Simulation summary

When a Cl atom (in ClH2Si; bonded to Si, and to Ti of the surface) of reacted SiH2Cl2 (split into ClH2Si (on Ti) and Cl (on Ti)) on clean TiN(100) slab (at a coverage of 0.86/nm²) is calculated with r²SCAN ΔSCF on r²SCAN+rVV10 geometries (remark: not checked against measurements; other products may be lower), the Cl 2p3/2 core-electron binding energy shift (ΔCEBE) relative to Cl bound to Si in an isolated SiH$_{2}$Cl$_{2}$ molecule once the adsorbate-free substrate's work function is added is -4.14 eV, the Cl 2p3/2 XPS shift due to initial-state effects, relative to Si-bound Cl in SiH$_{2}$Cl$_{2}$ vapor, after adding the work function of the surface without adsorbate is -1.67 eV and the Cl 2p3/2 core-level shift minus its initial-state part, both relative to Cl bonded to Si in gas-phase SiH$_{2}$Cl$_{2}$ and with the adsorbate-free surface work function added is -2.47 eV.

We ran r²SCAN ΔSCF on r²SCAN+rVV10 geometries on a Cl atom (bonded to Al, and to Zn of the surface) of intact adsorbed AlMe2Cl on bare amorphous InGaZnO$_{4}$ substrate (at a coverage of 0.86/nm²) (remark: not checked against measurements; one small patch, and a learned potential made the glass; at best metastable, as a reacted form is lower) and found that its core-level Cl 2p3/2 binding-energy shift (relative to Cl bonded to Al in gaseous AlMe2Cl) is -0.15 eV, its initial-state part of the Cl 2p3/2 shift (relative to Cl bonded to Al in gaseous AlMe2Cl) is 1.43 eV and its final-state (screening) part of the Cl 2p3/2 shift (relative to Cl bonded to Al in gaseous AlMe2Cl) is -1.58 eV.

When a Cl atom (bonded to 2 Hf of the surface) of the adsorbed product of the step MoO2Cl2 → MoO2Cl* + Cl* on clean (-111)-oriented monoclinic HfO$_{2}$ surface (at a coverage of 0.76/nm²) is calculated with r²SCAN ΔSCF on r²SCAN+rVV10 geometries (remark: not checked against measurements; the product may have lower forms), the Cl 2p3/2 core-level shift (CLS) from the line of Cl bound to Mo in gas-phase MoO$_{2}$Cl$_{2}$ is -3.08 eV, the Cl 2p3/2 binding-energy shift excluding final-state relaxation, relative to Cl bound to Mo in gaseous MoO$_{2}$Cl$_{2}$ is -1.81 eV and the final-state effect on the Cl 2p3/2 core-electron binding energy shift from Cl bonded to Mo in gaseous MoO$_{2}$Cl$_{2}$ is -1.27 eV.

We ran r²SCAN ΔSCF on r²SCAN+rVV10 geometries on a Cl atom (in Cl2H2HfN; bonded to Hf; one of 2 alike) of the adsorbed product of the step O-HfCl3* + NH3 → O-HfCl2(NH2)* + HCl (earlier: HfCl4 binds at O-H and loses Cl as HCl) on (101) face of alpha-cristobalite SiO$_{2}$ carrying 4.9 hydroxyls per square nanometre as single silanols (at a coverage of 0.61/nm²) (remark: not checked against measurements; the product may have lower forms) and found that its Cl 2p3/2 core-level shift (CLS) from the line of Cl bound to Hf in gas-phase HfCl$_{4}$ is -1.36 eV, its Cl 2p3/2 binding-energy shift excluding final-state relaxation, relative to Cl bound to Hf in gaseous HfCl$_{4}$ is -0.85 eV and its final-state effect on the Cl 2p3/2 core-electron binding energy shift from Cl bonded to Hf in gaseous HfCl$_{4}$ is -0.51 eV.

We ran PBEsol ΔSCF on r²SCAN+rVV10 geometries on a Cl atom (in Cl5Si2; bonded to Si; Cl-Si 2.09 Å) of reacted Si2Cl6 (split into Cl5Si2 (on Si) and Cl (on Si)) on adsorbate-free Si(100) with buckled Si-Si dimers in a p(2×2) arrangement (at a coverage of 0.85/nm²) (remark: not checked against measurements; other products may be lower) and found that its Cl 2p3/2 core-level shift (CLS) from the line of Cl bound to Si in gas-phase Si$_{2}$Cl$_{6}$ is -1.35 eV.

When a Cl atom (bonded to 2 Al of the surface) of reacted AlCl3 (split into AlCl2 (on Al and N) and Cl (on Al)) on clean AlN(10-10) slab (at a coverage of 1.08/nm²) is calculated with PBEsol ΔSCF on r²SCAN+rVV10 geometries (remark: not checked against measurements; other products may be lower), the Cl 2p3/2 core-level shift (CLS) from the line of Cl bound to Al in gas-phase AlCl$_{3}$ is -2.69 eV.

When a Cl atom (in Cl2Mo; bonded to Mo, and to Cu of the surface; one of 2 alike) of the adsorbed product of the step MoCl3* → MoCl2* + Cl* (earlier: MoCl5 dissociates at its bond to Cl, then the fragment gives Cl to the face) on uncovered (111) face of copper (at a coverage of 1.14/nm²) is calculated with RPBE ΔSCF on r²SCAN+rVV10 geometries (remark: not checked against measurements; the product may have lower forms), the Cl 2p3/2 core-electron binding energy shift (ΔCEBE) relative to Cl bound to H in an isolated HCl molecule once the adsorbate-free substrate's work function is added is -4.41 eV.

We ran r²SCAN ΔSCF on r²SCAN+rVV10 geometries on a Cl atom (in Cl3Hf; bonded to Hf; one of 3 alike) of the adsorbed product of the step HfCl4 → HfCl3* + Cl* on clean GaAs(110) slab (at a coverage of 0.74/nm²) (remark: not checked against measurements; the product may have lower forms) and found that its Cl 2p3/2 core-level shift (CLS) from the line of Cl bound to Hf in gas-phase HfCl$_{4}$ is -1.35 eV, its Cl 2p3/2 binding-energy shift excluding final-state relaxation, relative to Cl bound to Hf in gaseous HfCl$_{4}$ is 0.53 eV and its final-state effect on the Cl 2p3/2 core-electron binding energy shift from Cl bonded to Hf in gaseous HfCl$_{4}$ is -1.88 eV.

When a Cl atom (bonded to 3 W of the surface) of reacted AlMe2Cl (split into C2H6Al (on W) and Cl (on W)) on uncovered (110) face of tungsten (at a coverage of 0.88/nm²) is calculated with PBEsol ΔSCF on r²SCAN+rVV10 geometries (remark: not checked against measurements; other products may be lower), the core-level Cl 2p3/2 binding-energy shift (relative to Cl bonded to Al in gaseous AlMe2Cl, after adding the adsorbate-free surface's work function) is -0.72 eV.

We ran HSE06 ΔSCF on r²SCAN+rVV10 geometries on a Cl atom (in Cl3Si; bonded to Si, and to Al of the surface) of reacted SiCl4 (split into Cl3Si (on Al and O) and Cl (on Al)) on bare α-Al2O3(0001) (coverage 0.73 per nm²) (remark: not checked against measurements; other products may be lower) and found that its Cl 2p3/2 core-level shift (CLS) from the line of Cl bound to Si in gas-phase SiCl$_{4}$ is -0.87 eV.

When a Cl atom (bonded to Ta; Cl-Ta 2.28 Å; one of 2 alike) of intact adsorbed TaCl5 on Ir(111), with a quarter layer of O in fcc hollows (2×2) (coverage 0.98 per nm²) is calculated with PBEsol ΔSCF on r²SCAN+rVV10 geometries (remark: not checked against measurements; at best metastable, as a reacted form is lower; a bond of the surface opens), the chemical shift ΔE$_{b}$ of the Cl 2p3/2 photoelectron line against TaCl$_{5}$ vapour (Cl on Ta, 2.32 Å from its non-hydrogen neighbour) once the substrate's work function before adsorption is added is -1.61 eV.

We ran PBEsol ΔSCF on r²SCAN+rVV10 geometries on a Cl atom (bonded to Al; accepting 2 H bonds from O) of intact adsorbed AlMe2Cl on hydroxylated MgO(111), with 13.1 bridging OH per nm² (coverage 1.09 per nm²) (remark: not checked against measurements) and found that its core-level Cl 2p3/2 binding-energy shift (relative to Cl bonded to Al in gaseous AlMe2Cl) is -3.52 eV.